Relaxed structures from a DFT study of an As dangling bond (backed by one Al, one Ga and one In) near the interface of Al2O3 on As-terminated In0.5Ga0.5As(001)

They can include metastable forms and reference structures, such as a clean host or a free molecule. Learned potentials proposed many of the starting structures, and made any amorphous part.

A reaction's end (Al58As56Ga24H6In24O82), relaxed in r2SCAN:
250
Lattice="11.849 0 0 0 11.7451 0 -0.5169 -0.4714 31.2563" pbc="T T T"
As 0.89 0.698 0.207
As 7.963 2.053 0.242
As 4.136 4.699 0.227
As 8.105 7.741 0.24
As 10.628 4.812 0.405
H 5.244 5.718 0.442
As 0.653 6.478 0.511
As 3.433 9.32 0.642
As 9.592 9.693 0.628
In 11.783 2.726 1.549
In 5.768 8.708 1.543
Ga 2.617 11.444 1.592
Ga 8.509 -0.011 1.734
In 5.713 2.908 1.669
Ga 8.983 5.923 1.846
Ga 2.605 5.693 1.908
In 11.673 8.593 1.876
As 4.081 1.282 2.991
As 10.066 1.365 3.102
As 7.366 4.396 3.094
As 4.165 7.174 3.176
As 7.233 10.157 3.192
As 1.394 4.086 3.286
As 1.37 10.114 3.297
As 10.109 7.271 3.5
Ga 8.666 2.812 4.553
In 5.628 11.643 4.617
Ga 2.826 2.697 4.656
In 5.692 5.691 4.671
Ga 2.784 8.619 4.66
Ga 8.623 8.732 4.749
In 11.561 11.598 4.654
In 11.692 5.62 4.752
As 1.397 1.27 6.105
As 7.294 1.344 6.052
As 4.143 4.18 6.141
As 9.994 4.207 6.133
As 1.427 7.163 6.142
As 7.257 7.205 6.138
As 4.099 10.133 6.122
As 10.01 10.16 6.182
Ga 8.638 -0.107 7.567
In 5.735 2.748 7.619
In 11.644 2.752 7.564
Ga 2.767 5.679 7.568
Ga 8.643 5.728 7.567
In 11.638 8.636 7.586
In 5.685 8.676 7.616
Ga 2.728 11.562 7.597
As 10.028 1.308 9.033
As 1.375 4.248 9.025
As 4.096 7.155 9.038
As 10.011 7.176 9.042
As 7.303 10.16 9.044
As 4.104 1.284 9.063
As 7.294 4.274 9.065
As 1.375 10.104 9.072
In 5.713 -0.16 10.547
In 11.616 -0.157 10.514
Ga 2.732 2.782 10.482
Ga 8.687 2.798 10.47
In 5.667 5.718 10.544
In 11.601 5.688 10.498
Ga 2.731 8.594 10.509
Ga 8.655 8.675 10.497
As 1.34 1.37 11.949
As 4.146 10.031 11.941
As 7.321 1.381 11.953
As 4.061 4.23 12.003
As 10.045 4.191 11.987
As 1.329 7.143 11.973
As 7.269 7.214 11.966
As 10.043 10.109 11.982
Ga 2.759 -0.17 13.238
Ga 8.648 5.701 13.332
Ga 8.697 -0.089 13.372
In 5.722 2.811 13.462
Ga 2.626 5.648 13.463
In 11.615 8.613 13.478
In -0.206 2.797 13.554
In 5.709 8.627 13.554
As 4.084 1.24 14.735
As 1.419 10.212 14.738
As 7.224 4.442 14.94
As 3.972 7.107 14.895
As 9.93 7.102 14.853
As 7.36 10.261 14.851
As 10.085 1.242 15.002
As 1.337 4.237 15.125
Ga 8.442 2.729 16.118
Ga 2.822 8.848 16.241
Ga 8.745 8.769 16.264
In 5.51 11.487 16.312
Ga 2.758 2.52 16.389
In 11.5 5.79 16.501
In 5.479 5.747 16.557
In -0.048 11.481 16.55
As 0.722 8.006 17.466
As 6.584 7.963 17.529
H 8.175 0.207 17.702
As 4.559 3.553 17.684
As 2.128 0.573 17.759
As 7.157 1.368 17.756
As 10.595 9.482 17.859
As 4.64 9.565 17.856
H 9.578 0.965 17.976
H 10.368 2.323 18.026
O 10.405 1.373 18.296
As 10.055 4.596 18.347
H 1.035 7.728 18.922
Al 3.085 4.004 19.441
O 1.504 4.76 19.781
O 6.952 5.922 19.859
Al 6.956 7.852 19.942
O 9.662 -0.298 19.993
Al -0.071 3.897 19.963
Al 1.627 1.122 20.067
O 0.137 2.127 20.059
Al 8.714 5.762 20.05
Al 10.435 1.213 20.246
Al 7.459 1.788 20.23
O 6.929 9.629 20.2
O 4.516 0.364 20.33
O 9.104 2.43 20.487
O 2.827 2.526 20.53
O 8.788 7.55 20.502
O 3.896 5.196 20.573
Al 8.307 10.649 20.603
Al 5.622 10.839 20.635
O 6.083 2.81 20.742
Al 4.498 1.962 20.827
Al 5.542 5.756 20.899
O 7.12 0.191 20.953
Al 2.21 5.89 21.069
O 5.506 7.523 21.124
O 1.173 -0.084 21.238
O 2.679 7.574 21.415
O 0.444 6.42 21.617
O 11.221 3.898 21.701
O 8.784 4.968 21.656
Al 9.83 8.308 21.809
O -0.298 8.921 21.848
Al 4.194 8.332 22.035
O 9.081 9.921 22.038
O 4.762 10.052 22.032
Al 9.37 3.318 22.07
O 10.512 1.046 22.19
Al 0.691 10.44 22.324
O 6.268 5.123 22.427
Al 1.107 7.9 22.387
O 4.41 2.676 22.538
Al 6.203 3.325 22.506
O 2.074 4.853 22.558
O 7.819 2.52 22.664
Al 0.256 5.061 22.698
Al 2.79 3.322 22.919
Al 9.832 11.271 22.919
Al 7.934 5.888 22.956
O 1.95 9.447 23.033
O 9.28 7.162 23.081
Al 11.457 2.064 23.322
O 1.313 2.516 23.364
Al 4.844 10.987 23.599
O 4.121 7.73 23.736
O 11.377 10.855 23.68
O 5.933 0.759 23.758
O 10.105 3.128 23.769
O 8.551 -0.018 24.016
Al 7.529 1.447 24.045
O 3.577 0.528 24.144
O 1.262 7.354 24.095
O 6.12 3.172 24.342
O 7.073 6.994 24.31
O 8.296 4.854 24.411
O -0.324 5.217 24.371
O 6.193 10.009 24.367
Al 4.68 1.938 24.485
Al 2.605 8.612 24.563
O 3.279 3.316 24.703
Al 5.384 7.19 24.835
Al 8.801 7.567 24.771
O 3.81 9.982 24.848
O 9.066 9.227 24.942
O -0.026 1.434 24.97
Al 9.967 4.473 25.018
Al 7.815 10.363 24.967
Al 6.674 4.657 25.138
Al -0.149 -0.267 25.308
Al 1.531 2.375 25.269
O 5.103 5.492 25.329
Al 0.854 6.166 25.346
Al 3.029 -0.308 25.676
O 7.945 1.673 25.811
Al 3.618 4.626 25.891
O 1.332 10.723 25.855
O 2.487 5.907 25.976
O 9.666 6.633 25.974
Al 5.372 9.88 25.998
O 2.474 1.277 26.317
O 4.977 1.944 26.298
O 1.009 3.647 26.313
O 5.347 8.12 26.349
O 2.269 8.446 26.322
O 10.36 0.056 26.461
O 9.88 3.495 26.501
Al 9.583 1.697 26.596
O 7.1 10.335 26.601
Al 6.598 2.322 26.773
O 6.826 4.09 26.779
O 0.334 6.728 26.947
O 4.406 11.088 26.906
O 11.152 9.206 27.249
Al 10.577 7.501 27.251
Al 1.138 9.541 27.313
O 3.544 3.835 27.506
Al 2.172 6.992 27.505
Al 3.529 2.008 27.571
Al 10.653 10.801 27.94
Al 1.122 3.629 28.04
Al 5.22 7.621 28.074
Al 7.73 9.992 28.221
Al 9.712 3.698 28.343
O 3.855 6.517 28.272
O 8.454 8.414 28.265
O 0.5 11.095 28.34
O 9.415 1.912 28.38
O 6.936 1.995 28.435
Al 6.77 4.837 28.374
O 6.601 6.575 28.439
O 1.882 2.102 28.66
O -0.474 4.087 28.74
O 1.707 5.277 28.74
O 1.787 8.447 28.659
O 9.087 11.079 28.697
Al 4.781 11.188 28.669
O 8.475 4.904 28.79
O 4.715 9.148 28.827
O 4.492 1.311 28.926
O 10.36 6.738 28.859
Al 3.635 4.882 29.017
O 6.586 11.126 29.034
Al 8.458 6.843 29.095
Al 8.037 0.769 29.199
O 2.998 11.032 29.223
O 5.456 4.079 29.259
Al 1.56 0.425 29.353
Al -0.058 5.727 29.363
Al 3.059 9.271 29.599
Al 5.711 2.33 29.708
H 9.501 9.431 30.456

A reaction's end (Al58As56Ga24H6In24O82), relaxed in r2SCAN:
250
Lattice="11.849 0 0 0 11.7451 0 -0.5169 -0.4714 31.2563" pbc="T T T"
As 0.9 0.703 0.193
As 7.99 2.022 0.186
As 8.125 7.765 0.224
As 4.18 4.749 0.25
As 10.675 4.887 0.442
H 5.288 5.774 0.433
As 0.704 6.543 0.541
As 3.449 9.344 0.629
As 9.615 9.714 0.613
In 11.817 2.759 1.531
In 5.792 8.749 1.529
In 5.766 2.947 1.647
Ga 2.646 11.478 1.575
Ga 8.537 0.016 1.719
Ga 2.652 5.745 1.927
Ga 9.011 5.982 1.863
In 11.699 8.656 1.885
As 4.117 1.329 2.977
As 10.092 1.408 3.094
As 7.404 4.437 3.093
As 4.202 7.233 3.195
As 7.257 10.199 3.19
As 1.426 4.125 3.284
As 1.407 10.169 3.306
As 10.139 7.333 3.513
In 5.659 -0.047 4.612
Ga 8.705 2.863 4.557
Ga 2.866 2.746 4.652
In 5.734 5.742 4.674
In 11.727 5.671 4.747
Ga 2.817 8.678 4.675
In 11.596 11.659 4.657
Ga 8.653 8.795 4.756
As 1.432 1.331 6.114
As 7.317 1.407 6.06
As 4.178 4.235 6.145
As 10.027 4.27 6.143
As 7.292 7.264 6.148
As 4.132 10.201 6.137
As 1.453 7.219 6.152
As 10.039 10.227 6.192
Ga 2.76 -0.116 7.615
Ga 8.666 -0.033 7.573
In 5.766 2.816 7.639
In 11.683 2.82 7.57
Ga 2.803 5.736 7.571
Ga 8.681 5.799 7.583
In 5.723 8.743 7.622
In 11.668 8.702 7.595
As 10.061 1.381 9.04
As 1.41 4.314 9.042
As 4.13 7.22 9.041
As 4.124 1.361 9.094
As 7.333 4.345 9.085
As 10.039 7.259 9.071
As 1.403 10.173 9.092
As 7.328 10.243 9.058
In 11.64 -0.08 10.53
Ga 2.748 2.855 10.524
Ga 8.733 2.871 10.488
In 11.638 5.76 10.506
Ga 2.765 8.653 10.512
Ga 8.691 8.787 10.521
In 5.735 -0.085 10.572
In 5.709 5.803 10.554
As 1.342 1.442 12
As 7.36 1.455 11.969
As 4.102 4.317 12.023
As 10.097 4.264 12.01
As 1.356 7.224 11.988
As 7.291 7.333 11.977
As 4.155 10.1 11.959
As 10.073 10.217 12.036
Ga 2.722 -0.155 13.271
Ga 8.704 5.827 13.294
Ga 8.736 0.041 13.44
In 5.77 2.896 13.468
Ga 2.667 5.74 13.466
In -0.161 8.731 13.505
In -0.207 2.852 13.64
In 5.737 8.746 13.588
As 4.159 1.236 14.675
As 10.001 7.18 14.838
As 7.318 4.543 14.873
As 3.951 7.246 14.924
As 7.434 10.344 14.91
As 1.344 10.373 14.866
As 10.003 1.416 15.15
As 1.418 4.311 15.151
Ga 2.796 2.469 16.277
Ga 8.804 8.792 16.286
Ga 2.805 8.997 16.306
In 5.643 -0.104 16.36
Ga 8.513 3.069 16.403
In 5.64 5.904 16.381
In 11.525 5.834 16.501
In -0.276 -0.103 16.774
As 4.645 3.654 17.528
As 0.739 8.033 17.541
As 6.637 8.027 17.551
As 2.095 0.603 17.691
As 6.61 2.054 17.717
As 10.597 9.448 17.939
As 4.733 9.679 17.883
H 10.043 1.792 17.954
As 10.014 4.548 18.252
H 7.931 10.721 18.279
H 8.473 11.246 18.277
O 10.072 0.929 18.388
H 1.049 7.725 18.991
Al 3.125 3.896 19.447
O 1.532 4.69 19.681
O 6.916 5.82 19.805
O 0.078 2.092 19.937
Al -0.07 3.85 19.88
Al 1.576 1.099 19.988
Al 8.672 5.645 20.048
Al 6.959 7.753 19.961
Al 10.341 1.24 20.139
Al 7.318 1.818 20.11
O 6.91 9.511 20.231
O 4.429 0.283 20.394
O 2.817 2.439 20.449
O 8.97 2.409 20.382
O 3.883 5.117 20.537
O 8.76 7.424 20.514
Al 5.552 10.731 20.485
Al 8.264 10.541 20.644
O 7.086 0.138 20.656
O 9.798 11.402 20.694
O 5.949 2.738 20.81
Al 5.529 5.665 20.88
Al 4.399 1.839 20.988
Al 2.193 5.819 21.033
O 1.132 -0.124 21.122
O 5.494 7.426 21.09
O 2.69 7.506 21.378
O 0.455 6.402 21.546
O 11.2 3.937 21.582
O 8.738 4.855 21.636
Al 9.782 8.234 21.838
O -0.342 8.883 21.837
Al 9.392 3.179 22.048
Al 4.207 8.263 21.999
O 4.763 9.976 21.973
O 8.912 9.743 22.121
O 10.402 1.405 22.236
Al 0.663 10.422 22.234
Al 1.107 7.884 22.324
O 6.234 5.064 22.414
Al 6.177 3.272 22.537
O 1.996 4.761 22.511
O 4.289 2.643 22.609
Al 0.172 5.07 22.645
Al 9.812 11.372 22.563
O 7.8 2.486 22.67
Al 7.914 5.81 22.931
O 1.929 9.443 22.958
Al 2.706 3.303 23.081
O 9.33 7.021 23.081
Al 11.361 2.153 23.488
O 1.256 2.425 23.533
Al 4.85 10.944 23.528
O 11.344 11.029 23.482
O 5.92 0.744 23.669
O 4.117 7.688 23.704
O 10.1 3.329 23.787
O 8.587 -0.079 23.855
Al 7.551 1.348 23.986
O 1.295 7.351 24.033
O 3.576 0.488 24.126
O 7.063 7.04 24.204
O 6.056 3.145 24.346
O 6.219 10 24.301
O 8.216 4.871 24.444
O -0.287 5.255 24.352
Al 4.663 1.895 24.486
Al 2.609 8.603 24.498
Al 8.788 7.485 24.734
O 3.255 3.303 24.793
Al 5.4 7.178 24.796
O 3.821 9.946 24.786
Al 7.892 10.294 24.848
O 9.111 9.12 24.975
Al 9.934 4.64 25.073
Al -0.258 -0.318 25.198
O -0.267 1.485 25.156
Al 6.635 4.589 25.16
O 5.115 5.493 25.347
Al 0.879 6.195 25.298
Al 1.449 2.325 25.396
Al 3.014 -0.363 25.63
O 7.999 1.636 25.724
O 1.262 10.708 25.738
Al 3.633 4.624 25.934
O 9.677 6.504 25.928
Al 5.422 9.866 25.937
O 2.485 5.887 25.967
O 2.461 1.208 26.332
O 4.997 1.865 26.289
O 5.371 8.105 26.319
O 2.259 8.445 26.267
O 10.265 -0.105 26.38
Al 9.714 1.677 26.445
O 0.974 3.61 26.405
O 9.869 3.527 26.474
O 7.157 10.313 26.507
Al 6.645 2.239 26.72
O 6.805 4.015 26.786
O 0.336 6.717 26.901
O 4.407 11.022 26.86
Al 10.565 7.446 27.229
O 11.156 9.143 27.232
Al 1.12 9.522 27.252
O 3.572 3.799 27.524
Al 2.158 6.991 27.47
Al 3.55 1.966 27.563
Al 10.649 10.745 27.878
Al 5.216 7.58 28.039
Al 1.098 3.58 28.118
Al 7.763 9.929 28.128
O 3.836 6.481 28.243
O 8.48 8.33 28.172
O 9.474 1.832 28.262
Al 9.705 3.636 28.281
O 0.498 11.074 28.276
O 6.979 1.924 28.387
Al 6.763 4.774 28.376
O 6.588 6.519 28.43
O 1.787 8.433 28.613
Al 4.795 11.122 28.622
O 1.907 2.061 28.675
O 9.112 10.991 28.689
O 11.344 4.017 28.799
O 8.472 4.841 28.787
O 1.686 5.216 28.787
O 10.361 6.673 28.837
O 4.708 9.098 28.809
O 4.521 1.246 28.902
Al 3.615 4.855 29.026
O 6.609 11.05 28.953
Al 8.091 0.705 29.117
Al 8.458 6.787 29.069
O 2.998 10.995 29.179
Al 1.561 0.377 29.32
O 5.473 4.005 29.277
Al -0.093 5.66 29.422
Al 3.053 9.242 29.567
Al 5.757 2.253 29.66
H 9.524 9.455 30.444

A reaction's end (Al58As56Ga24H6In24O82), relaxed in r2SCAN:
250
Lattice="11.849 0 0 0 11.7451 0 -0.5169 -0.4714 31.2563" pbc="T T T"
As 0.891 0.697 0.225
As 7.972 2.059 0.223
As 4.15 4.714 0.235
As 8.123 7.752 0.25
As 10.664 4.856 0.425
H 5.259 5.739 0.413
As 0.69 6.52 0.529
As 3.453 9.334 0.648
As 9.617 9.704 0.624
In 5.794 8.729 1.545
In 11.811 2.751 1.55
Ga 2.644 11.463 1.595
Ga 8.538 0.009 1.731
In 5.745 2.932 1.674
Ga 2.641 5.722 1.923
Ga 9.011 5.951 1.864
In 11.7 8.63 1.894
As 4.118 1.301 2.991
As 10.098 1.388 3.102
As 7.403 4.417 3.102
As 4.207 7.198 3.187
As 7.27 10.175 3.193
As 1.431 4.105 3.29
As 1.411 10.139 3.312
As 10.146 7.295 3.513
Ga 8.71 2.837 4.563
In 5.674 11.67 4.62
Ga 2.871 2.72 4.66
In 5.739 5.72 4.684
Ga 2.831 8.646 4.672
In 11.604 11.632 4.663
In 11.737 5.645 4.759
Ga 8.667 8.761 4.759
As 1.45 1.295 6.116
As 7.342 1.369 6.058
As 4.193 4.2 6.145
As 10.045 4.232 6.144
As 1.478 7.184 6.148
As 4.154 10.159 6.13
As 7.311 7.23 6.151
As 10.061 10.185 6.189
Ga 8.695 -0.076 7.573
In 5.792 2.778 7.63
In 11.704 2.783 7.576
Ga 2.823 5.703 7.574
Ga 8.701 5.757 7.585
In 5.748 8.711 7.627
In 11.698 8.663 7.594
Ga 2.79 11.59 7.609
As 10.092 1.33 9.038
As 1.441 4.272 9.038
As 4.163 7.177 9.036
As 4.173 1.307 9.079
As 7.36 4.293 9.078
As 10.074 7.212 9.059
As 1.442 10.127 9.08
As 7.363 10.201 9.056
In -0.161 -0.128 10.521
Ga 2.81 2.812 10.496
Ga 8.756 2.811 10.485
In 5.737 5.748 10.547
In 11.657 5.706 10.506
Ga 2.81 8.617 10.509
Ga 8.732 8.736 10.512
In 5.788 -0.121 10.581
As 7.347 7.26 11.95
As 1.418 1.394 11.956
As 7.407 1.406 12
As 4.161 4.244 12.017
As 10.113 4.196 11.997
As 1.407 7.162 11.956
As 4.221 10.053 11.957
As 10.11 10.179 12.018
Ga 2.832 -0.147 13.25
Ga 8.702 5.728 13.305
Ga 2.709 5.667 13.438
In -0.133 8.662 13.445
Ga 8.804 -0.004 13.475
In 5.841 2.862 13.517
In -0.139 2.789 13.574
In 5.814 8.666 13.561
As 4.184 1.258 14.735
As 10.064 7.086 14.779
As 1.456 10.272 14.752
As 4.048 7.142 14.852
As 7.504 10.248 14.897
As 7.339 4.511 14.965
As 10.137 1.387 15.15
As 1.439 4.23 15.096
Ga 2.923 8.899 16.176
In 5.69 -0.162 16.307
Ga 8.885 8.656 16.251
Ga 2.817 2.498 16.375
Ga 8.745 3.113 16.408
In -0.233 5.789 16.446
In 5.497 5.731 16.508
In -0.072 11.491 16.578
As 0.893 7.966 17.422
As 6.607 7.91 17.532
As 2.142 0.542 17.73
H 8.597 0.866 17.672
As 7.265 1.651 17.715
As 4.564 3.566 17.695
As 4.715 9.619 17.804
As 10.746 9.362 17.857
H 8.415 11.217 17.939
H 7.302 10.078 18.078
As 10.024 4.624 18.246
O 8.129 10.433 18.456
H 1.233 7.671 18.869
Al 3.027 3.962 19.416
O 1.435 4.711 19.747
O 9.787 -0.191 19.9
O 0.025 2.069 19.874
Al -0.144 3.845 19.872
O 6.883 5.894 19.859
Al 1.555 1.084 20
Al 8.646 5.752 20.007
Al 6.882 7.834 19.985
Al 7.441 1.815 20.181
Al 8.361 10.643 20.315
O 4.536 0.317 20.403
O 6.873 9.552 20.408
Al 10.426 1.242 20.461
O 2.766 2.464 20.473
O 9.094 2.454 20.492
O 8.755 7.52 20.454
O 3.82 5.149 20.563
O 7.191 0.184 20.834
Al 4.44 1.928 20.835
O 6.033 2.778 20.756
Al 5.676 10.832 20.761
Al 5.467 5.71 20.889
Al 2.145 5.849 21.05
O 5.419 7.466 21.128
O 1.063 -0.059 21.225
O 2.629 7.533 21.413
O 11.177 3.862 21.626
O 8.737 4.98 21.628
O 0.392 6.396 21.597
Al 9.791 8.304 21.746
O -0.326 8.897 21.83
O 9.114 9.953 21.856
Al 4.137 8.308 22.041
Al 9.32 3.35 22.076
O 4.707 10.025 22.079
O 10.449 1.066 22.28
Al 0.641 10.424 22.302
O 6.211 5.096 22.418
Al 1.068 7.879 22.369
O 4.329 2.665 22.533
Al 6.149 3.298 22.502
O 1.995 4.8 22.536
O 7.787 2.523 22.671
Al 0.181 5.029 22.658
Al 7.863 5.896 22.924
Al 9.762 11.22 22.888
Al 2.72 3.295 22.962
O 9.227 7.169 23.035
O 1.913 9.442 23.011
Al 11.377 2.072 23.421
O 1.246 2.47 23.424
Al 4.783 10.966 23.621
O 5.879 0.749 23.712
O 4.066 7.712 23.744
O 11.326 10.849 23.662
O 10.072 3.203 23.765
O 8.489 -0.062 23.987
Al 7.484 1.412 24.017
O 1.231 7.354 24.08
O 3.531 0.51 24.167
O 6.061 3.149 24.334
O -0.353 5.226 24.346
O 7.023 7.025 24.266
O 8.231 4.874 24.39
O 6.144 10.018 24.395
Al 4.634 1.919 24.485
Al 2.558 8.603 24.556
O 3.233 3.298 24.723
Al 8.758 7.555 24.727
Al 5.343 7.18 24.826
O 9.033 9.213 24.906
O 3.759 9.962 24.867
Al 9.91 4.562 25.04
Al 7.774 10.342 24.982
O -0.139 1.435 25.059
Al 6.627 4.623 25.128
Al -0.219 -0.305 25.304
Al 1.473 2.352 25.316
O 5.074 5.479 25.327
Al 0.83 6.16 25.318
Al 2.982 -0.33 25.694
O 7.921 1.655 25.776
Al 3.588 4.613 25.9
O 9.634 6.586 25.922
O 1.276 10.709 25.85
O 2.453 5.889 25.968
Al 5.333 9.859 26.017
O 2.43 1.254 26.339
O 4.946 1.92 26.297
O 0.962 3.635 26.336
O 5.312 8.095 26.349
O 2.22 8.429 26.32
O 10.277 -0.009 26.448
O 9.833 3.508 26.481
Al 9.577 1.686 26.55
O 7.073 10.299 26.618
Al 6.576 2.293 26.756
O 6.797 4.064 26.769
O 0.293 6.707 26.915
O 4.372 11.075 26.914
Al 10.541 7.462 27.234
O 11.109 9.172 27.243
Al 1.092 9.517 27.312
O 3.512 3.816 27.511
Al 2.123 6.969 27.501
Al 3.501 1.989 27.582
Al 10.605 10.767 27.934
Al 1.083 3.611 28.06
Al 5.183 7.594 28.073
Al 7.697 9.957 28.239
O 9.397 1.886 28.338
Al 9.678 3.676 28.316
O 3.814 6.493 28.265
O 8.434 8.379 28.252
O 0.45 11.073 28.339
O 6.912 1.958 28.416
Al 6.739 4.814 28.367
O 6.566 6.552 28.449
O 1.852 2.085 28.671
O 1.662 5.257 28.749
O 1.747 8.425 28.659
O 9.054 11.045 28.716
Al 4.749 11.167 28.677
O 11.333 4.053 28.754
O 8.443 4.875 28.792
O 10.33 6.7 28.845
O 4.678 9.124 28.819
O 4.466 1.289 28.935
Al 3.601 4.864 29.022
O 6.553 11.096 29.045
Al 8.432 6.817 29.105
Al 8.021 0.747 29.185
O 5.432 4.047 29.248
O 2.957 11.01 29.21
Al 1.522 0.402 29.351
Al -0.108 5.687 29.404
Al 3.023 9.249 29.594
Al 5.7 2.304 29.7
H 9.542 9.422 30.455
